Q: What does PET-OMat-S (machine-learned potential) give for Si3Bi4 (P-43m)?
A: The VRH shear modulus G is 16.20 GPa, the VRH Young's modulus is 42.21 GPa, the c11 is 49.80 GPa, the c12 is 28.52 GPa, the c44 is 21.48 GPa and the Hill-averaged Poisson ratio is 0.302.

Task: estimate the PET-OMat-S (machine-learned potential) result for Y8AsP3Sb4 (I4/mmm).
Answer: VRH shear modulus G 41.01 GPa, VRH Young's modulus 102.5 GPa, c11 120.2 GPa, c12 61.52 GPa, c13 21.67 GPa and c33 162.2 GPa

Task: estimate the PET-OMAD-S (machine-learned potential) result for Nb2W9 (C2/m).
Answer: VRH shear modulus G 104.7 GPa, VRH Young's modulus 277.9 GPa, Hill-averaged Poisson ratio 0.327, polycrystalline P-wave velocity 4.842 km s⁻¹, polycrystalline transverse sound velocity 2.455 km s⁻¹ and elastic Debye temperature θ_D 325.2 K

Q: What does SevenNet-0 (machine-learned potential) give for PbSnV6 (Pm-3)?
A: The VRH shear modulus G is 41.65 GPa, the VRH Young's modulus is 114.1 GPa, the c11 is 216.9 GPa, the c12 is 109.8 GPa, the c44 is 35.17 GPa and the Hill-averaged Poisson ratio is 0.369.

Task: estimate the PET-OMat-S (machine-learned potential) result for Al3Cu2CoTaScLi (Pm).
Answer: VRH shear modulus G 43.14 GPa, VRH Young's modulus 113.4 GPa, Hill-averaged Poisson ratio 0.314, polycrystalline P-wave velocity 5.132 km s⁻¹, polycrystalline transverse sound velocity 2.670 km s⁻¹ and elastic Debye temperature θ_D 358.8 K

Task: estimate the rVV10 result for C6F6 (P21/c).
Answer: VRH shear modulus G 4.71 GPa, VRH Young's modulus 12.49 GPa and Hill-averaged Poisson ratio 0.325

Q: What does r2SCAN+rVV10 give for SnHfSSe3 (Pm)?
A: The VRH shear modulus G is 18.60 GPa, the VRH Young's modulus is 46.80 GPa and the Hill-averaged Poisson ratio is 0.258.

Q: What does PET-MAD-S 1.6 (machine-learned potential) give for Ag3Au8 (C2/m)?
A: The VRH shear modulus G is 24.67 GPa, the VRH Young's modulus is 69.04 GPa, the Hill-averaged Poisson ratio is 0.399, the polycrystalline P-wave velocity is 3.014 km s⁻¹, the polycrystalline transverse sound velocity is 1.235 km s⁻¹ and the elastic Debye temperature θ_D is 159.6 K.

Q: What does MACE-MPA-0 (machine-learned potential) give for Co3Ru2Mn (C2/m)?
A: The VRH shear modulus G is 111.7 GPa, the VRH Young's modulus is 276.6 GPa, the Hill-averaged Poisson ratio is 0.239, the polycrystalline P-wave velocity is 5.758 km s⁻¹, the polycrystalline transverse sound velocity is 3.374 km s⁻¹ and the elastic Debye temperature θ_D is 483.2 K.

Task: estimate the PET-MAD-S 1.6 (machine-learned potential) result for ZrK2PoO6 (Fm-3m).
Answer: VRH shear modulus G 97.04 GPa, VRH Young's modulus 239.8 GPa, c11 345.4 GPa, c12 53.76 GPa, c44 73.48 GPa and Hill-averaged Poisson ratio 0.235

Q: What does PET-MAD-S 1.6 (machine-learned potential) give for Zn4AuCdMg2 (Pm)?
A: The VRH shear modulus G is 15.78 GPa, the VRH Young's modulus is 44.20 GPa, the Hill-averaged Poisson ratio is 0.401, the polycrystalline P-wave velocity is 3.643 km s⁻¹, the polycrystalline transverse sound velocity is 1.481 km s⁻¹ and the elastic Debye temperature θ_D is 190.9 K.

Task: estimate the PET-MAD-S 1.6 (machine-learned potential) result for Cu2Ge2PBi3 (C2).
Answer: VRH shear modulus G 15.99 GPa, VRH Young's modulus 43.71 GPa, Hill-averaged Poisson ratio 0.367, polycrystalline P-wave velocity 3.201 km s⁻¹, polycrystalline transverse sound velocity 1.469 km s⁻¹ and elastic Debye temperature θ_D 166.2 K

Q: What does PET-OMAD-S+D3(BJ) (machine-learned potential) give for Cd3MgSeTe3 (Cm)?
A: The VRH shear modulus G is 11.90 GPa, the VRH Young's modulus is 32.80 GPa, the Hill-averaged Poisson ratio is 0.379, the polycrystalline P-wave velocity is 3.331 km s⁻¹, the polycrystalline transverse sound velocity is 1.472 km s⁻¹ and the elastic Debye temperature θ_D is 157.3 K.

Task: estimate the MACE-MPA-0 (machine-learned potential) result for Co4Pt3 (I4/mmm) (remark: doubtful: the cell is unstable against strain in DFT).
Answer: VRH shear modulus G 105.6 GPa, VRH Young's modulus 276.4 GPa, c11 427.7 GPa, c12 109.5 GPa, c13 189.6 GPa and c33 330.4 GPa

Q: What does AM05 give for SnPbO3 (R-3) (keeping the CaSnO3 lattice)?
A: The VRH shear modulus G is 23.92 GPa, the VRH Young's modulus is 63.99 GPa, the c11 is 250.3 GPa, the c12 is 164.0 GPa and the c13 is 64.52 GPa.

Task: estimate the EAM (force field) result for AgTi2 (Cmmm).
Answer: VRH shear modulus G 30.74 GPa, VRH Young's modulus 84.06 GPa, Hill-averaged Poisson ratio 0.367, polycrystalline P-wave velocity 4.827 km s⁻¹, polycrystalline transverse sound velocity 2.210 km s⁻¹ and elastic Debye temperature θ_D 283.4 K

Task: estimate the PET-OMAD-S (machine-learned potential) result for Sn4SSeTe2 (Cmmm).
Answer: VRH shear modulus G 21.12 GPa, VRH Young's modulus 55.40 GPa, Hill-averaged Poisson ratio 0.312, polycrystalline P-wave velocity 3.536 km s⁻¹, polycrystalline transverse sound velocity 1.849 km s⁻¹ and elastic Debye temperature θ_D 202.2 K

Task: estimate the MACE-MPA-0 (machine-learned potential) result for WIr3Co2 (C2/m).
Answer: VRH shear modulus G 150.0 GPa, VRH Young's modulus 382.5 GPa, Hill-averaged Poisson ratio 0.275, polycrystalline P-wave velocity 5.214 km s⁻¹, polycrystalline transverse sound velocity 2.904 km s⁻¹ and elastic Debye temperature θ_D 402.7 K

Task: estimate the PET-MAD-S 1.6 (machine-learned potential) result for Sr2MgPBi (P4/mmm).
Answer: VRH shear modulus G 25.64 GPa, VRH Young's modulus 62.62 GPa, c11 88.52 GPa, c12 4.09 GPa, c13 14.87 GPa and c33 93.22 GPa

Q: What does PET-OMat-S (machine-learned potential) give for TaCo2Al5 (I4/mmm)?
A: The VRH shear modulus G is 93.36 GPa, the VRH Young's modulus is 229.4 GPa, the c11 is 259.1 GPa, the c12 is 81.44 GPa, the c13 is 91.82 GPa and the c33 is 220.2 GPa.

Q: What does PET-OMat-S (machine-learned potential) give for AuK2Cs3As2 (R-3m)?
A: The VRH shear modulus G is 7.64 GPa, the VRH Young's modulus is 19.72 GPa, the c11 is 27.44 GPa, the c12 is 11.97 GPa, the c13 is 6.72 GPa and the c33 is 36.10 GPa.

Task: estimate the PET-OMat-S (machine-learned potential) result for K2CdGeSe3S (Cmc21).
Answer: VRH shear modulus G 10.22 GPa, VRH Young's modulus 26.27 GPa, max. Γ phonon freq. (computed cell) 343.1 1/cm, energy per atom referenced to the Cm atomic arrangement -0.785 meV per atom, Hill-averaged Poisson ratio 0.284 and polycrystalline P-wave velocity 2.950 km s⁻¹

Q: What does MACE-MPA-0 (machine-learned potential) give for CuRu2Zr3 (P4/mmm)?
A: The VRH shear modulus G is 46.36 GPa, the VRH Young's modulus is 125.9 GPa, the c11 is 227.2 GPa, the c12 is 104.7 GPa, the c13 is 114.2 GPa and the c33 is 206.1 GPa.

Task: estimate the MACE-MPA-0 (machine-learned potential) result for HfGe2SiO8 (Cmmm).
Answer: VRH shear modulus G 134.7 GPa, VRH Young's modulus 336.4 GPa, Hill-averaged Poisson ratio 0.248, polycrystalline P-wave velocity 7.753 km s⁻¹, polycrystalline transverse sound velocity 4.487 km s⁻¹ and elastic Debye temperature θ_D 690.1 K

Task: estimate the DFT-PBEsol result for KVSe2 (P63/mmc) (on the lattice of KNbSe2).
Answer: VRH shear modulus G 33.19 GPa, VRH Young's modulus 79.83 GPa, c11 90.07 GPa, c12 27.64 GPa and c13 15.01 GPa

Q: What does MACE-MPA-0 (machine-learned potential) give for WVNb2 (P4/mmm)?
A: The VRH shear modulus G is 39.62 GPa, the VRH Young's modulus is 111.3 GPa, the c11 is 330.8 GPa, the c12 is 123.9 GPa, the c13 is 127.1 GPa and the c33 is 341.3 GPa.

Q: What does DFT-PBEsol give for GaInCu2Se4 (I-4)?
A: The VRH shear modulus G is 10.57 GPa, the VRH Young's modulus is 27.76 GPa, the c11 is 44.10 GPa, the c12 is 35.22 GPa and the c13 is 11.68 GPa.

Task: estimate the DFT (LDA) result for ZnIr2Co (P4mm) (remark: doubtful).
Answer: VRH shear modulus G 135.1 GPa, VRH Young's modulus 347.3 GPa, c11 527.6 GPa, c12 121.8 GPa, c13 215.5 GPa and c33 307.9 GPa

Task: estimate the EAM (force field) result for Ag3Ti4 (I4/mmm).
Answer: VRH shear modulus G 30.21 GPa, VRH Young's modulus 82.01 GPa, c11 153.6 GPa, c12 49.67 GPa, c13 84.96 GPa and c33 116.9 GPa

Q: What does PET-MAD-S 1.6 (machine-learned potential) give for Ga7Y3 (Cmmm)?
A: The VRH shear modulus G is 42.64 GPa, the VRH Young's modulus is 102.9 GPa, the Hill-averaged Poisson ratio is 0.207, the polycrystalline P-wave velocity is 4.335 km s⁻¹, the polycrystalline transverse sound velocity is 2.635 km s⁻¹ and the elastic Debye temperature θ_D is 317.2 K.

Q: What does PET-OMat-S (machine-learned potential) give for Al5PtNi2 (I4/mmm)?
A: The VRH shear modulus G is 51.42 GPa, the VRH Young's modulus is 137.7 GPa, the c11 is 226.4 GPa, the c12 is 85.94 GPa, the c13 is 117.0 GPa and the c33 is 190.3 GPa.

Task: estimate the PET-OMat-S (machine-learned potential) result for Sn4Ag2In (C2/m).
Answer: VRH shear modulus G 6.81 GPa, VRH Young's modulus 19.45 GPa, Hill-averaged Poisson ratio 0.429, polycrystalline P-wave velocity 2.729 km s⁻¹, polycrystalline transverse sound velocity 0.961 km s⁻¹ and elastic Debye temperature θ_D 109.9 K